First-principles data

corundum (Al2O3), defect pair of a N-for-O substitution and a C-for-Al substitution, charge 0, C1 symmetry, local vibrational mode: the 3rd highest of 3 by RPBE at r²SCAN's lattice (remark: its lab check passed, but had no case like this) => wave number within the harmonic approximation 974 cm⁻¹
aqueous equilibrium [Sc(H2O)7]³⁺ ⇌ [Sc(OH)(H2O)5]²⁺ + H2O + H⁺ by LC-ωPBE-D3(BJ)/SMD//B3LYP-D4 with no outer waters and a literature proton hydration energy (remark: the same calculation in ωB97M-V/SMD missed its lab check; the method's mean absolute error on like measurements is 4.1 log units) => pK_a at 25 °C -1.2
amorphous InZnO_x (In/Zn = 5/1), O atom (bonded to 3 In; 1.88 Å from the defect) at interstitial H (charge +1; as a hydroxyl; nearest metals In at 2.6 Å, In at 2.7 Å, In at 2.9 Å, In at 3.0 Å and In at 3.2 Å) by LAK on r²SCAN geometries (remark: such values missed their lab check; a learned potential made the glass) => oxygen-17 quadrupolar coupling C_Q -2.77 MHz
chlorine transfer from adsorbed SiClN(C(CH3)(NCH3))(CH3) to the Ni/Si-terminated NiSi(111) surface leaving adsorbed SiN(C(CH3)(NCH3))(CH3) by harmonic transition-state theory on optB88-vdW//rev-vdW-DF2 (remark: the same calculation in rev-vdW-DF2 missed its lab check on barriers; the surface itself rearranges) => log10 of the forward rate constant in s⁻¹ at 200 °C 11.1, log10 of the forward rate constant in s⁻¹ at 300 °C 11.5, log10 of the forward rate constant in s⁻¹ at 400 °C 11.8, log10 k_b (s⁻¹ per site, unit coverages) at 300 °C 3.8
reaction Ti(cyclo[CCHCHCHCH])(CH3)2(Cp)* → Ti(CH3)2(Cp)* + cyclo[CCHCHCHCH]* on N/Ti-terminated TiN(100) by harmonic transition-state theory on r²SCAN+rVV10//rev-vdW-DF2 (remark: the same calculation in rev-vdW-DF2 missed its lab check on barriers; a lower minimum than the products' lies just after the saddle; only an estimate, as no saddle converged) => log10 k_b (s⁻¹ per site, unit coverages) at 300 °C 7.4
amorphous SiO2 with 4.1 Si-CH3 per nm², etch step (*O)3Si(CH3) + H2O(g) → (*O)2Si(CH3)(OH) + *OH (H2O breaking the Si-O back bond), at the Si that starts bonded to O at 1.61, O at 1.64, O at 1.66 and C at 1.84 Å, whose 1.66 Å bond breaks, 1.45 nm² cell by HSE06-D3(BJ)//r²SCAN+rVV10 (remark: r2SCAN+rVV10 missed its lab check on barriers; may include the release of crowding strain; one patch of a glass that a learned potential made; one site of one small amorphous model) => E_act (adsorbed reactants → TS) 1.65 eV, transition-state energy relative to the separated reactants 1.25 eV, backward barrier 2.31 eV
free pair of neutral sulfur and iridium atoms, lowest-lying state found, central collision (b = 0), energy in the centre-of-mass frame by scalar-relativistic LDA (remark: not checked against measurements) => apsis of the collision at 300 eV 0.820 Å, apsis of the collision at 1000 eV 0.588 Å, apsis of the collision at 3000 eV 0.4153 Å
amorphous WO3 slab with a surface OH density of 4.1 per nm², modeling the native oxide on tungsten, reaction MoCl5 → MoCl4* + Cl* at a full inhibitor layer of butylphosphonic acid (bound by BuPO3H2 + OH* → PC4H10O3* + H2O; 1.4 per nm²), 1.46 nm² periodic slab model by r²SCAN+rVV10 (remark: not checked against measurements; in the adsorbed product the ligand only bridges to the surface; one patch of a glass that a learned potential made) => energy of the adsorbed products relative to the separated reactants -0.69 eV